Calculated properties

The etch step (*Ge)2(*GeH)Ge(OH) + HF(g) + HF(g) → (*Ge)(*GeH)GeF(OH) + *GeH + HF(g) (HF breaking the Ge-Ge back bond, with a second HF as the proton's relay) on Ge(100)-(2×1), with one OH and one H on each dimer, and every OH on the same side of the row (at the Ge that starts bonded to O at 1.80, Ge at 2.44, Ge at 2.45 and Ge at 2.52 Å, whose 2.44 Å bond breaks, 1.28 nm² cell) was studied in transition-state theory on RPBE//r2SCAN+rVV10 (remark: r2SCAN+rVV10 missed its lab check on barriers; the relay never takes the proton), where its common logarithm of the rate coefficient in s⁻¹ for crossing the barrier from the adsorbed state at 25 °C equals -17.8, its common logarithm of the rate coefficient in s⁻¹ for crossing the barrier from the adsorbed state at 250 °C equals -4.2 and its common logarithm of the rate coefficient in s⁻¹ for crossing the barrier from the adsorbed state at 600 °C equals 3.1. The reaction SiH2Cl* → SiH2* + Cl* (decomposition of an adsorbed fragment; the group's Cl moves to a surface Si atom that is three or more bonds from its site, and its Si atom bonds to a surface Si atom that is two bonds from its site) at the two atoms of one dimer (Si-SiH2Cl and Si-Cl) on otherwise clean Si(001)-2×1 with one C atom substituted at the nearest equivalent top-layer site that is not bonded to the site (2.36 nm² cell) was studied in RPBE//r2SCAN+rVV10 (remark: not checked against measurements; the reference surface relaxed to a lower form), where its reaction energy to the product at the most stable site found equals -0.51 eV. Within a mean-field microkinetic model on RPBE//rev-vdW-DF2 (worse than guessing on published processes), ABC-type thermal ALD of Mo on Mo(111) (A = MoCp(CO)2(NO), B = O2, C = H2) (doses: 10 Pa for 2 s then 100 Pa for 10 s then 100 Pa for 10 s, with 5 s purges) (remark: this model missed its lab check; the precursor already loosens a ligand as it lands; the model has no sink for the precursor's carbon, so any that stays limits growth; saturation is unsure, as dense layers rebuild the surface; no growth of Mo, with solid Mo4O11 favoured; that may be false, as this functional puts deposition too far uphill; the outcome rests on a by-product's vapour pressure, which is very unsure) is found to have a net growth per cycle of molybdenum at a deposition temperature of 300 °C of -0.10 atoms/nm². the reaction Ti(C6H6)2* → Ti(cyclo[CCHCHCHCHCH])(C6H6)* + H* on Si-terminated TiSi(210) (axes b < c < a) was studied in harmonic transition-state theory on rev-vdW-DF2 (remark: this method missed its lab check on barriers; an adsorbate's ring lies on the surface, and has nearly left its metal), where its log10 of the reverse rate coefficient in s⁻¹ per surface site at 300 °C, for unit coverages of the reacting species equals 5.4. a single germanium vacancy near the boundary between SiO2 and (110) Si0.75Ge0.25 pseudomorphically strained to silicon (6.5 Å into the Si0.75Ge0.25 from interface 2, at a site bonded to 1 Ge + 3 Si) was studied in HSE (remark: one site in one model; this method missed its lab check), where its a_iso (29Si, atom with the most spin, q = -1) equals -417.8 MHz. C–C bond cleavage in C2* to give 2 C* on Rh(100) was studied in rev-vdW-DF2 (remark: not checked against measurements), where its reaction energy for separately adsorbed reactants and products equals -1.88 eV. An ordered monolayer of the sulfonic acid C4H10O3S (R-SO3H → RSO3* + H*, R = butyl, H* on a surface anion) on bare MgO(100) (3.25 molecules per nm², 2 per cell) was studied in rev-vdW-DF2 (remark: this kind of calculation missed its lab check; such tilts were far too large), where its average angle between the molecular tails and the surface normal equals 61 °. the formation of Al(Cp)* and N(CH3)2* from Al(N(CH3)2)(Cp)* over the mixed Al/Co-terminated (110) facet of CoAl was studied in harmonic transition-state theory on optB88-vdW//rev-vdW-DF2 (remark: the same calculation in rev-vdW-DF2 missed its lab check on barriers; an adsorbate's ring lies on the surface, and has nearly left its metal), where its log10 k_fwd (s⁻¹) at 200 °C equals 2.8, its log10 k_fwd (s⁻¹) at 300 °C equals 4.7 and its log10 k_fwd (s⁻¹) at 400 °C equals 6.0. the reaction Ru(dmbd)(CO)3* + O* → Ru(dmbd)(CO)2* + CO2* on Ru(10-15) precovered with 5.9 O per nm² (1.69 nm² cell, dmbd: 2,3-dimethylbutadiene) was studied in rev-vdW-DF2 (remark: the layer rearranges into a higher form than its reference, and a lower one may exist; the search may have missed a lower arrangement of the layer), where its d(Ru–C) at the transition state for the bond being cleaved equals 2.15 Å, its C-O bond length in the transition state (forming bond) equals 1.73 Å, its ν_imag of the transition state (magnitude, slab frozen) equals 389 1/cm, its net atomic Bader charges summed over the adsorbate in the transition state equals -1.38 e and its ΔZPE‡ (forward) equals -0.01 eV. Within PBEsol ΔSCF on r2SCAN+rVV10 geometries, a C atom (bonded to 3 H and C; one of 2 alike) of intact adsorbed iPrOH on pristine anatase TiO2(101) (coverage 0.86 per nm²) is found to have a C 1s core ionization energy (relative to the vacuum level of the surface with no adsorbate, calibrated using one experimental peak) of 290.26 eV. Within harmonic transition-state theory on r2SCAN+rVV10//rev-vdW-DF2, the reaction H2* → 2 H* on Al-terminated Al3Ti(110) precovered with 21.4 H per nm² (1.4 nm² cell) (remark: the same calculation in rev-vdW-DF2 missed its lab check on clean surfaces' barriers; the surface itself rearranges; the barrier may be too high, as the path starts above the reactants' lowest state; the layer rearranges into a higher form than its reference, and a lower one may exist; DFT didn't follow the whole path) is found to have a log10 of the reverse rate coefficient in s⁻¹ per surface site at 300 °C, for unit coverages of the reacting species of 3.0. the gas-phase proton-transfer reaction Nb(NH2)2Cl3 + NH3 → Nb(NH2)3Cl2 + HCl was studied in transition-state theory with Eckart tunneling on PBE0-D3(BJ)//ωB97X-D3(BJ) (remark: the same calculation in ωB97M-V missed its lab check on rates), where its common logarithm of the high-pressure limiting rate coefficient in cm³ molecule⁻¹ s⁻¹ at 100 °C equals -18.3, its common logarithm of the high-pressure limiting rate coefficient in cm³ molecule⁻¹ s⁻¹ at 200 °C equals -16.8, its common logarithm of the high-pressure limiting rate coefficient in cm³ molecule⁻¹ s⁻¹ at 300 °C equals -16.1 and its common logarithm of the high-pressure limiting rate coefficient in cm³ molecule⁻¹ s⁻¹ at 400 °C equals -15.7. Within rev-vdW-DF2, Cu(acac)2 adsorbed on Al-terminated θ-CuAl2(001) precovered with 5.5 C2H5 per nm² (1.83 nm² cell, acac: acetylacetonate) (remark: the surface itself rearranges; the layer rearranges into a higher form than its reference, and a lower one may exist; an adsorbed state may be short-lived; it may split as it lands) is found to have a shortest Cu(adsorbate)–Cu(surface) bond length of 2.38 Å, a minimum bond length from adsorbed-species copper to surface aluminum of 2.48 Å, a minimum bond length from adsorbed-species carbon to surface aluminum of 2.09 Å, a minimum bond length from adsorbed-species oxygen to surface aluminum of 1.80 Å and a largest C-O bond length inside the adsorbate of 1.51 Å. Within rev-vdW-DF2, an ordered monolayer of the silanetriol C10H7F17O3Si (O-H* + R-Si(OH)3 → O-Si(OH)2R* + H2O, R = 1H,1H,2H,2H-perfluorodecyl) on hydroxylated wurtzite ZnO(0001), with 5.6 bridging OH per nm² (2.22 molecules per nm², 2 per cell) (remark: the polar slab has an unscreened field; the silanes aren't cross-linked; protons moved, so the layer isn't quite the equation's product; includes a rearrangement of the surface) is found to have a total number of gauche linkages in the tails of 0 per cell, an average number of bonds between adsorbate and surface, Nb of 2.5 per molecule, a mean bonding distance between silicon in the molecule and oxygen in the surface of 1.66 Å and a mean bonding distance between oxygen in the molecule and zinc in the surface of 1.98 Å. Within r²SCAN, In on Ga's site next to a vacancy of N in wurtzite GaN (space group P63mc) (in its lowest form at each charge) (remark: one charge would lose its carrier to a band; not checked against measurements) is found to have a (0/+1) CTL above the VBM of 2.41 eV, a linear pressure coefficient of ε(+1/0) − E_VBM of -3 meV/GPa and a pressure dependence of the (+1/0) level depth below EC, d(EC − ET)/dP of 38 meV/GPa. An In atom (with a share of the trapped electrons; neighbours O at 2.05, 2.06 and 2.43 Å; nearest metal In at 2.91 Å; 2.26 Å from the defect) at an O vacancy (charge 0; the missing O was bonded to 3 In; nearest metals In at 2.3 Å, In at 2.3 Å, In at 2.4 Å, In at 2.8 Å and In at 3.2 Å) in amorphous InZnO_x (In/Zn = 5/1) was studied in r²SCAN (remark: such values missed their lab check, which had only other elements; a learned potential made the glass), where its QCC C_Q for In-115 equals 452 MHz and its EFG asymmetry parameter η equals 0.18. An O atom (bonded to 1 Ga and 2 Zn; 3.86 Å from the defect) at interstitial H (charge -1; as H on metal; nearest metals Ga at 1.6 Å, In at 1.9 Å, Zn at 2.7 Å, Zn at 3.0 Å and Ga at 3.2 Å) in a-In–Ga–Zn–O with cation ratio In:Ga:Zn = 2:1:3 was studied in HSE06 on r2SCAN geometries (remark: such values missed their lab check; a learned potential made the glass; usually not the lowest form at this charge), where its ¹⁷O QCC (C_Q) equals 3.70 MHz. An argon interstitial (Ar(i)) in corundum-type gallium oxide was studied in r2SCAN with HSE06 band edges (remark: the carriers may be the host's own; a lower state may be missing), where its 0–0 transition energy for electron capture starting from charge state +1 equals 2.53 eV, its relaxation energy for electron capture in charge state +1 equals 1.67 eV, its mean phonon energy of the q → q − 1 electron-capture transition with q = +1 equals 53 meV, its HR factor S, lower limit (e⁻ capture, charge state +1) equals 31.6, its classical ΔEb for nonradiative electron capture at charge +1 equals 0.11 eV and its full width at half maximum of the emission band at 300 K for electron capture at charge +1 equals 0.80 eV. Within HSE06+D3(BJ)//r2SCAN+rVV10, a supported Au_6 cluster on a single layer of MoSe2 (lowest form found, unreacted with the surface) (remark: the same calculation in r2SCAN+rVV10 missed its lab check; the flat form isn't level) is found to have an energy per atom to break the cluster up completely into isolated adatoms on the surface of 1.34 eV, an average binding energy per atom of the supported cluster, free-atom reference (positive = bound) of 2.36 eV and an energy cost of dividing into two surface-bound clusters with 4 and 2 atoms of 1.93 eV. Within HSE, a lithium–fluorine defect pair (Li(Zn)–F(i)) in IGZO (InGaZnO4) (space group P2/m, No. 10) (with its cations ordered, net spin 1 μB at charge -1 and 0 μB at charge -2) (remark: the pair isn't bound at some charges; such barriers missed their lab check, and real ones can be far lower) is found to have a classical barrier to electron trapping by the defect in charge state -1, from configuration-coordinate curves of 0.00 eV, an Eb (Marcus), electron capture, q = -1 of 0.01 eV and a hole capture barrier from Marcus theory (initial charge state -2) of 0.01 eV. Within HISS, S substituted for the threefold-coordinated N of a dangling bond backed by three Ga, near the Al2O3/GaN(0001) interface (1.2 Å into the GaN from interface 2, the N face, (000-1), of GaN against Al2O3) (remark: one site in one model; not checked against measurements) is found to have a passivation reaction energy (negative if exothermic) exchanging atoms with orthorhombic S8 and N2 molecules (Fermi level at mid-gap of GaN) of -1.98 eV. indium arsenide (InAs) (space group F-43m, No. 216) (in shear on (111) along [-1-12], other stresses relaxed) was studied in r²SCAN, where its small-strain shear modulus equals 22.7 GPa. An O atom (neighbours Ga at 1.84 Å (which has 4 O), Ga at 1.89 Å (4 O), Ga at 2.15 Å (3 O); 3.27 Å from the defect) at an O vacancy holding one H (charge -1; as H on metal; the missing O was bonded to 1 In and 2 Ga; nearest metals In at 1.7 Å, Ga at 1.9 Å, Ga at 1.9 Å, Ga at 3.2 Å and Ga at 3.6 Å) in a-In–Ga–Zn–O with cation ratio In:Ga:Zn = 1:4:1 was studied in HSE06 on r2SCAN geometries (remark: such values missed their lab check; a learned potential made the glass; metals trap two of the electrons, and in HSE06 such forms are almost never as stable as charge +1), where its ¹⁷O QCC (C_Q) equals 5.21 MHz and its EFG asymmetry parameter η equals 0.65. Within r²SCAN, an O atom (bonded to 1 In and 2 Ga; to 2 In and 2 Ga without the defect; 2.35 Å from the defect) at an O vacancy (charge +2; the missing O was bonded to 1 In and 2 Ga; nearest metals Ga at 1.9 Å, Ga at 2.1 Å, In at 2.1 Å, In at 3.3 Å and Ga at 3.5 Å) in a-In–Ga–Zn–O with cation ratio In:Ga:Zn = 3:2:1 (remark: such values missed their lab check; a learned potential made the glass; includes a lasting rearrangement of the glass) is found to have a ¹⁷O QCC (C_Q) of 4.80 MHz and an EFG asymmetry parameter η of 0.61.